Calculated properties

formula	system	functional	remark	Ge 3d5/2 binding energy (referenced to the vacuum level of the adsorbate-free surface, calibrated to one measured line) [eV]	binding energy offset of the germanium 3d5/2 photoemission peak from the substrate's own peak [eV]
bare Ge(100), with buckled dimers (p(2×2))	surface Ge atom (bonded to 3 Ge, and to Co of the adsorbate; 0.5 Å below the adsorbate-free surface's top heavy atom) beside intact adsorbed CoCp(CO)2, coverage 0.78 per nm²	HSE06 ΔSCF on r²SCAN+rVV10 geometries	its lab check passed, but had no case like this; a 3p hole stands in for the 3d one	33.95	0.13